According to GGA-PBEsol, zinc-blende aluminium phosphide has a static dielectric constant of 10. Experiment gives it a static permittivity of 9.8 (zincblende).